DFT results

crystal & space group & case & theory & remark & surface energy [J/m²] \\
\hline
Al$_{15}$Ca$_{4}$(10-11) slab & R-3m & - & r2SCAN & - & 0.72 \\
K$_2$ZnSe$_2$ (potassium zinc selenide) & Ibam, #72 & (100)-oriented surface & r²SCAN+rVV10 & - & 0.39 \\
Rh$_{3}$LuC(110) slab & Pm-3m & - & r²SCAN+rVV10 & - & 2.46 \\
Cu2HgSnTe3S & Cm & (100) surface & r²SCAN+rVV10 & - & 0.45 \\
Na2MgBr4 & Cmmm & (010) surface & r²SCAN+rVV10 & - & 0.25 \\
Ta$_{3}$HfC$_{2}$(0001) slab & P-3m1 & - & r2SCAN & - & 2.73 \\
ordered Mg$_{0.25}$Hg$_{0.75}$S(210) slab & P-43m & - & r2SCAN & - & 0.33 \\
GeIrSe(001) slab & P2$_{1}$ & - & r2SCAN & may be polar & 1.07 \\
Zr$_{5}$SiSb$_{3}$(11-20) slab & P6$_{3}$/mcm & - & r²SCAN+rVV10 & - & 1.61 \\
AgNiTi$_{4}$(001) slab & P4/mmm & NSP calculation & PBEsol & - & 1.53 \\
Mo$_{15}$WY$_{16}$O$_{48}$(121) slab & P-1 & - & r²SCAN+U & - & 1.61 \\
trigonal ErCu₃Se₃ (112̄2) surface & #162 & - & r2SCAN & - & 0.44 \\
GaFe(02-21) slab & R-3m & - & r2SCAN & - & 1.60 \\
δ3-molybdenum mononitride(10-10) slab & - & - & r2SCAN & - & 2.30 \\
Hg$_{2}$Pd$_{3}$K(20-21) slab & P6/mmm & - & r2SCAN & - & 0.82 \\
A-site-ordered perovskite calcium copper ruthenate(211) slab & - & - & PBEsol & - & 1.39 \\